Calculated properties

[PBEsol+DMFT] Pt2TaSi3, slab model of the (010) surface, approximately 9 Å thick, indexed in the ordered unit cell, with Ti on the outermost Ta sites: largest paramagnetic-state d-shell local moment at long times = 0.252 Bohr magnetons, largest instantaneous d-shell magnetic moment = 1.645 Bohr magnetons, mass enhancement m*/m = 1.153
[DFT-r2SCAN] tetragonal La3Mg4 (I4/mmm), neutral native lanthanum interstitial, 35-atom simulation cell: maximum host-atom displacement = 0.581 angstrom
[r2SCAN+rVV10+SOC] triclinic Pd2Ca5 (P-1), substitutional titanium impurity at the calcium site (4-fold site), 1/20 substitution (remark: doubtful: it includes the strain energy of another functional's geometry): substitution energy E_sub = 1.31 eV
[DFT-r2SCAN] orthorhombic ZnMn4MgSe6 (Amm2): mass per unit volume = 4.518 g/cm3, avg. NN distance rNN = 2.535 angstrom, a-axis lattice constant = 5.643 angstrom, unit-cell parameter b = 13.26 angstrom, unit-cell parameter c = 7.692 angstrom, mean interatomic distance between manganese and its 5 nearest neighbouring atoms = 2.674 angstrom
[DFT-HSE06] La4Ag2O (I4/mmm), neutral La-on-Ag antisite, 35-atom cell: DOS near EF (about ±0.4 eV) = 0.675 states/eV per atom
[LAK] CaPb4S5 (Immm), (001) surface, 10.4 Å film (remark: doubtful: it includes the strain energy of another functional's geometry): surface energy = 0.61 J/m²
[HSE06+D3] monoclinic AlLiP2S6 (C2/c), two-dimensional crystal, 1L: calculated minimum direct energy gap = 4.143 eV
[mTASK] CdCl2-type cobalt chloride, two-dimensional crystal, 2 monolayers: maximum local spin moment = 2.745 Bohr magnetons
[DFT-r2SCAN] rhombohedral Mo3NbTi4C4 (R3m), neutral niobium-on-titanium antisite defect (site 2 of 2), 24-atom simulation cell: average outward movement of the atoms coordinating the defect site = -0.007 angstrom, maximum host-atom displacement = 0.073 angstrom
[DFT-PBEsol] trigonal Ta2CN(11-20) surface (P3m1), 9.7 Å thick film: calculated VBM–CBM gap = 0.00 eV
[DFT-PBEsol] A15 trivanadium silicide (Pm-3n), substitutional magnesium impurity at the silicon site, 1/8 substitution: DOS near EF (about ±0.4 eV) = 1.245 states/eV per atom
[DFT-r2SCAN] monoclinic HgCdSSe (Cm): volume = 27.5 A^3/atom